Computed values

Calculations on NbV$_{2}$Rh$_{3}$ intermetallic (space group P4/mmm, #123) with r2SCAN yield a θ$_{CW}$ of 113 K.